Calculations on a surface Hf atom (bonded to 5 O, and to F of the adsorbate; 0.8 Å below the adsorbate-free surface's top heavy atom) beside reacted F2 (split into 2 × F (on Hf)) on bare m-HfO2(001) surface (adsorption density 0.95 nm⁻²) with HSE06 ΔSCF on r2SCAN+rVV10 geometries (remark: its lab check passed, but had no case like this; the surface is metastable, as it has a lower form; other products may be lower; less sure for a transition metal in a compound) yield a Hf 4f7/2 core-level shift with respect to the substrate line of -0.02 eV.